Calculated properties

We ran DFT-PBEsol on KCsI2O6 (Pm) (ε_biax = +1.5% in the (001) plane) and found that its average electron effective mass is 0.58 m_0.
When Sn6CuAu3Ni2 (P-31c) (at 8 GPa) is calculated with DFT (r2SCAN), the cell volume per atom is 19 Å^3/atom.
We ran hybrid DFT (HSE06) on SnAu3 (Pmmn) and found that its formation energy from the elements is 0.0 eV per atom.
We ran MS1 on HfLaSbO6 (P312) and found that its E_onset (α = 10 μm⁻¹) is 4.748 eV, its reflectance at 589 nm is 11.39 %, its index of refraction at 589 nm is 2.019, its k at 589 nm is 0.000, its index of refraction at 193 nm is 2.431 and its k at 193 nm is 0.447.
When La6C2BiSb (Fm-3m) is calculated with DFT (r2SCAN), the cell volume per atom is 28 Å^3/atom.
We ran DFT (LDA) on SnSi4 (I4_1/amd) and found that its K0 is 83 GPa.
We ran DFT (r2SCAN) on ZnAu2SiS4 (I-4) and found that its minimum optical phonon frequency ω_min at the Γ point (imaginary modes negative) is -37.08 cm-1.
When Ta2SrO6 (C2/m) (ε_biax = +1.5% in the (100) plane) is calculated with GLLB-SC (remark: doubtful), the mh* (harmonic average over directions) is 1.599 m_0.
When YAu3Si2 (P6/mmm) is calculated with PET-OMat-S (machine-learned potential), the minimum optical phonon frequency ω_min at the Γ point (imaginary modes negative) is -59.30 cm-1.
When UPd2Ga3 (P6/mmm) is calculated with DFT-PBEsol (remark: not the ground state), the density of states N(E) averaged over approximately EF ± 0.2 eV is 1.499 states/eV per atom, the spin polarization near the Fermi level is 75.52 % and the largest local magnetic moment (spin contribution) is 2.044 μ_B. Experimentally, UPd2Ga3 (BaB2Pt3 type, P63/mmc) has an ordered moment of 0.5 μB (for U, neutron diffraction).
When Al3CuNiPdY3 (P-6) is calculated with SevenNet-0 (machine-learned potential), the cell volume per atom is 19 Å^3/atom.
We ran DD-r2SCANH on CdMgSSe (R3m) (-0.75% axial strain in the [0001] direction) and found that its calculated smallest direct gap is 2.911 eV.